compound	space group	functional	result
Ca3Bi2Sb	P6_3/mcm	r2SCAN+rVV10	absolute value of the nuclear quadrupole coupling constant of bismuth 952 MHz; Bi NQR frequency ν_NQR (highest line) 159 MHz; antimony electric field gradient (V_zz) 49.1 ×10²¹ V/m²; EFG asymmetry parameter η at the Sb site 0.00; absolute value of the nuclear quadrupole coupling constant of antimony 645 MHz; Sb NQR frequency ν_NQR (highest line) 193 MHz
BaCaGe	Pnma	r2SCAN meta-GGA	m*_h,b 0.54 m_e; a-axis hole effective mass 1.1 m_e; c-axis hole mass m_h,c 2.8 m_e